Computed values

a-InGaZnO4 (cooling rate 3 K/ps), In atom (bonded to 5 O and 1 H; to 6 O without the defect; 1.87 Å from the defect) at an O vacancy holding one H (charge -1; as H on metal; the missing O was bonded to 1 In, 1 Ga and 2 Zn; nearest metals Zn at 1.6 Å, Zn at 1.9 Å, Ga at 2.2 Å, In at 2.6 Å and Ga at 3.0 Å) | DFT (r2SCAN) (remark: not checked against measurements; a learned potential made the glass; metals trap two of the electrons, and in HSE06 such forms are almost never as stable as charge +1; without the cell's charged background, about 0.2 eV higher per unit of positive charge; with the core hole its sign may differ) | initial-state In 1s core-level binding energy shift relative to the In average in the defect-free film 0.05 eV | initial-state chemical shift of the In 1s XPS binding energy from the same atom's defect-free value 0.08 eV
amorphous In-Ga-Zn-O (In:Ga:Zn = 3:1:2), In atom (bonded to 6 O; 3.58 Å from the defect) at an O vacancy holding one H (charge +1; as H on metal; the missing O was bonded to 3 In and 1 Zn; nearest metals Zn at 2.0 Å, In at 2.2 Å, In at 2.5 Å, In at 2.5 Å and In at 3.6 Å) | DFT (r2SCAN) (remark: not checked against measurements; a learned potential made the glass; without the cell's charged background, about 0.2 eV higher per unit of positive charge; with the core hole its sign may differ) | initial-state In 1s core-level binding energy shift relative to the In average in the defect-free film -0.32 eV | initial-state chemical shift of the In 1s XPS binding energy from the same atom's defect-free value 0.04 eV
amorphous InGaO_x (In/Ga = 3/1), In atom (bonded to 5 O; to 6 O without the defect; 2.28 Å from the defect) at an O vacancy (charge +2; the missing O was bonded to 3 In; nearest metals In at 2.3 Å, In at 2.5 Å, In at 2.6 Å, In at 2.6 Å and Ga at 3.5 Å) | DFT (r2SCAN) (remark: not checked against measurements; a learned potential made the glass; without the cell's charged background, about 0.2 eV higher per unit of positive charge; with the core hole its sign may differ) | initial-state In 1s core-level binding energy shift relative to the In average in the defect-free film 0.19 eV | initial-state chemical shift of the In 1s XPS binding energy from the same atom's defect-free value 0.32 eV
amorphous In-Ga-Zn-O (In:Ga:Zn = 5:1:6), In atom (neighbours O at 2.07, 2.08 and 2.10 Å; H at 1.71 Å; nearest metal In at 3.15 Å; 1.71 Å from the defect) at an O vacancy holding one H (charge +1; as H on metal; the missing O was bonded to 4 In; nearest metals In at 1.9 Å, In at 2.3 Å, In at 2.3 Å, In at 2.4 Å and In at 3.8 Å) | DFT (r2SCAN) (remark: not checked against measurements; a learned potential made the glass; without the cell's charged background, about 0.2 eV higher per unit of positive charge; with the core hole its sign may differ) | initial-state In 1s core-level binding energy shift relative to the In average in the defect-free film 0.54 eV | initial-state chemical shift of the In 1s XPS binding energy from the same atom's defect-free value 0.52 eV
amorphous In-Ga-Zn oxide (In:Ga:Zn = 10:1:1), In atom (with a share of the trapped electrons; neighbours O at 2.16, 2.18 and 2.22 Å; nearest metal In at 2.90 Å; 2.62 Å from the defect) at interstitial H (charge -1; as a hydroxyl; nearest metals In at 2.4 Å, In at 2.5 Å, In at 2.5 Å, In at 2.6 Å and In at 3.1 Å) | DFT (r2SCAN) (remark: not checked against measurements; a learned potential made the glass; it may ionize in a larger cell; metals trap two of the electrons, and in HSE06 such forms are almost never as stable as charge +1; includes a lasting rearrangement of the glass; without the cell's charged background, about 0.2 eV higher per unit of positive charge; with the core hole its sign may differ) | initial-state In 1s core-level binding energy shift relative to the In average in the defect-free film 0.64 eV | initial-state chemical shift of the In 1s XPS binding energy from the same atom's defect-free value 0.46 eV
amorphous In-Ga-Zn oxide (In:Ga:Zn = 3:2:1), In atom (bonded to 4 O; to 5 O without the defect; 2.33 Å from the defect) at an O vacancy (charge 0; the missing O was bonded to 2 In and 1 Zn; nearest metals In at 1.6 Å, In at 2.3 Å, Ga at 2.8 Å, Zn at 2.9 Å and Ga at 3.4 Å) | DFT (r2SCAN) (remark: not checked against measurements; a learned potential made the glass; with the core hole its sign may differ) | initial-state In 1s core-level binding energy shift relative to the In average in the defect-free film 0.05 eV | initial-state chemical shift of the In 1s XPS binding energy from the same atom's defect-free value 0.45 eV
amorphous In-Ga-Zn oxide (In:Ga:Zn = 5:1:3), In atom (bonded to 6 O; to 5 O without the defect; 3.71 Å from the defect) at interstitial H (charge -1; as a hydroxyl; nearest metals In at 2.5 Å, In at 2.6 Å, In at 2.6 Å, In at 2.7 Å and Zn at 3.4 Å) | DFT (r2SCAN) (remark: not checked against measurements; a learned potential made the glass; it may ionize in a larger cell; metals trap two of the electrons, and in HSE06 such forms are almost never as stable as charge +1; includes a lasting rearrangement of the glass; without the cell's charged background, about 0.2 eV higher per unit of positive charge; with the core hole its sign may differ) | initial-state In 1s core-level binding energy shift relative to the In average in the defect-free film 0.24 eV | initial-state chemical shift of the In 1s XPS binding energy from the same atom's defect-free value -0.71 eV
amorphous In-Ga-Zn oxide (In:Ga:Zn = 1:2:1), In atom (bonded to 6 O; 3.02 Å from the defect) at an O vacancy holding two H (charge +2; as one H on metal and a hydroxyl; the missing O was bonded to 1 Ga and 3 Zn; nearest metals Zn at 1.8 Å, Zn at 1.9 Å, Zn at 2.1 Å, Ga at 2.4 Å and In at 3.4 Å) | DFT (r2SCAN) (remark: not checked against measurements; a learned potential made the glass; without the cell's charged background, about 0.2 eV higher per unit of positive charge; with the core hole its sign may differ) | initial-state In 1s core-level binding energy shift relative to the In average in the defect-free film -0.04 eV | initial-state chemical shift of the In 1s XPS binding energy from the same atom's defect-free value 0.47 eV
amorphous InGaO_x (In/Ga = 1/5), In atom (bonded to 5 O; to 6 O without the defect; 2.52 Å from the defect) at interstitial H (charge -1; as a hydroxyl; nearest metals Ga at 2.4 Å, Ga at 2.4 Å, In at 2.5 Å, In at 2.6 Å and Ga at 3.0 Å) | DFT (r2SCAN) (remark: not checked against measurements; a learned potential made the glass; metals trap two of the electrons, and in HSE06 such forms are almost never as stable as charge +1; without the cell's charged background, about 0.2 eV higher per unit of positive charge; with the core hole its sign may differ) | initial-state In 1s core-level binding energy shift relative to the In average in the defect-free film 0.33 eV | initial-state chemical shift of the In 1s XPS binding energy from the same atom's defect-free value 0.37 eV
amorphous In2O3, In atom (bonded to 4 O and 1 H; to 5 O without the defect; 1.92 Å from the defect) at an O vacancy holding two H (charge 0; as two H on metals; the missing O was bonded to 4 In; nearest metals In at 2.1 Å, In at 2.4 Å, In at 2.7 Å, In at 2.8 Å and In at 3.5 Å) | DFT (r2SCAN) (remark: not checked against measurements; a learned potential made the glass; includes a lasting rearrangement of the glass; with the core hole its sign may differ) | initial-state In 1s core-level binding energy shift relative to the In average in the defect-free film 0.54 eV | initial-state chemical shift of the In 1s XPS binding energy from the same atom's defect-free value 0.26 eV
amorphous In-Ga-Zn-O (In:Ga:Zn = 4:2:3), In atom (with a share of the trapped electrons; neighbours O at 2.13, 2.13 and 2.26 Å; nearest metal In at 2.81 Å; 1.49 Å from the defect) at an O vacancy (charge 0; the missing O was bonded to 3 In; nearest metals In at 1.5 Å, In at 2.1 Å, In at 2.5 Å, Zn at 2.8 Å and Zn at 3.3 Å) | DFT (r2SCAN) (remark: not checked against measurements; a learned potential made the glass; with the core hole its sign may differ) | initial-state In 1s core-level binding energy shift relative to the In average in the defect-free film 0.63 eV | initial-state chemical shift of the In 1s XPS binding energy from the same atom's defect-free value 0.23 eV
amorphous In-Zn oxide (In:Zn = 1:1), In atom (with a share of the trapped electrons; neighbours O at 2.13, 2.21, 2.29 and 2.36 Å; nearest metal Zn at 2.83 Å; 1.67 Å from the defect) at an O vacancy (charge 0; the missing O was bonded to 2 In and 1 Zn; nearest metals Zn at 1.7 Å, In at 1.7 Å, In at 2.1 Å, In at 3.2 Å and In at 3.4 Å) | DFT (r2SCAN) (remark: not checked against measurements; a learned potential made the glass; with the core hole its sign may differ) | initial-state In 1s core-level binding energy shift relative to the In average in the defect-free film 0.48 eV | initial-state chemical shift of the In 1s XPS binding energy from the same atom's defect-free value 0.46 eV
amorphous In-Ga-Zn-O (In:Ga:Zn = 1:4:1), In atom (bonded to 6 O; 3.38 Å from the defect) at interstitial H (charge -1; as H on metal; nearest metals Ga at 1.6 Å, Ga at 2.2 Å, Ga at 3.2 Å, Ga at 3.3 Å and In at 3.4 Å) | DFT (r2SCAN) (remark: not checked against measurements; a learned potential made the glass; usually not the lowest form at this charge; includes a lasting rearrangement of the glass; without the cell's charged background, about 0.2 eV higher per unit of positive charge; with the core hole its sign may differ) | initial-state In 1s core-level binding energy shift relative to the In average in the defect-free film -0.12 eV | initial-state chemical shift of the In 1s XPS binding energy from the same atom's defect-free value -0.07 eV
amorphous In-Ga-Zn-O (In:Ga:Zn = 2:1:1), In atom (bonded to 6 O; 3.99 Å from the defect) at an O vacancy holding one H (charge +1; as H on metal; the missing O was bonded to 3 In and 1 Zn; nearest metals In at 1.9 Å, In at 2.5 Å, Zn at 2.6 Å, In at 2.7 Å and In at 3.3 Å) | DFT (r2SCAN) (remark: not checked against measurements; a learned potential made the glass; includes a lasting rearrangement of the glass; without the cell's charged background, about 0.2 eV higher per unit of positive charge; with the core hole its sign may differ) | initial-state In 1s core-level binding energy shift relative to the In average in the defect-free film -0.28 eV | initial-state chemical shift of the In 1s XPS binding energy from the same atom's defect-free value 0.15 eV
amorphous In-Ga-Zn-O (In:Ga:Zn = 2:2:1), In atom (neighbours O at 2.10, 2.11, 2.15, 2.16, 2.29 and 2.41 Å; nearest metal In at 3.15 Å), quenched, defect-free, sample ID 8 | DFT (r2SCAN) (remark: not checked against measurements; a learned potential made the glass) | initial-state In 1s core-level binding energy shift relative to the In average in the defect-free film -0.24 eV
amorphous In-Zn oxide (In:Zn = 1:3), In atom (bonded to 5 O and 1 H; to 5 O without the defect; 2.20 Å from the defect) at interstitial H (charge -1; as H on metal; nearest metals Zn at 1.6 Å, Zn at 1.8 Å, In at 2.2 Å, Zn at 2.6 Å and Zn at 3.4 Å) | DFT (r2SCAN) (remark: not checked against measurements; a learned potential made the glass; usually not the lowest form at this charge; includes a lasting rearrangement of the glass; without the cell's charged background, about 0.2 eV higher per unit of positive charge; with the core hole its sign may differ) | initial-state In 1s core-level binding energy shift relative to the In average in the defect-free film -0.03 eV | initial-state chemical shift of the In 1s XPS binding energy from the same atom's defect-free value 0.00 eV
amorphous In-Ga-Zn-O (In:Ga:Zn = 1:3:2), In atom (bonded to 5 O; 3.32 Å from the defect) at an O vacancy holding one H (charge +1; as H on metal; the missing O was bonded to 1 In and 2 Ga; nearest metals Ga at 1.9 Å, Ga at 1.9 Å, In at 2.7 Å, Zn at 3.4 Å and In at 3.5 Å) | DFT (r2SCAN) (remark: not checked against measurements; a learned potential made the glass; without the cell's charged background, about 0.2 eV higher per unit of positive charge; with the core hole its sign may differ) | initial-state In 1s core-level binding energy shift relative to the In average in the defect-free film 0.17 eV | initial-state chemical shift of the In 1s XPS binding energy from the same atom's defect-free value 0.05 eV
amorphous InGaO_x (In/Ga = 1/1), In atom (bonded to 6 O; 3.22 Å from the defect) at an O vacancy holding two H (charge +2; as one H on metal and a hydroxyl; the missing O was bonded to 1 In and 2 Ga; nearest metals Ga at 1.6 Å, In at 2.1 Å, Ga at 2.7 Å, Ga at 3.0 Å and In at 3.2 Å) | DFT (r2SCAN) (remark: not checked against measurements; a learned potential made the glass; without the cell's charged background, about 0.2 eV higher per unit of positive charge; with the core hole its sign may differ) | initial-state In 1s core-level binding energy shift relative to the In average in the defect-free film -0.10 eV | initial-state chemical shift of the In 1s XPS binding energy from the same atom's defect-free value -0.01 eV
amorphous In-Ga oxide (In:Ga = 2:1), In atom (neighbours O at 2.15, 2.21, 2.24, 2.34, 2.35 and 2.57 Å; H at 1.81 Å; nearest metal In at 2.89 Å; 1.81 Å from the defect) at interstitial H (charge -1; as H on metal; nearest metals In at 1.8 Å, In at 2.2 Å, In at 2.5 Å, In at 3.0 Å and In at 3.2 Å) | DFT (r2SCAN) (remark: not checked against measurements; a learned potential made the glass; usually not the lowest form at this charge; includes a lasting rearrangement of the glass; without the cell's charged background, about 0.2 eV higher per unit of positive charge; with the core hole its sign may differ) | initial-state In 1s core-level binding energy shift relative to the In average in the defect-free film 0.37 eV | initial-state chemical shift of the In 1s XPS binding energy from the same atom's defect-free value 0.16 eV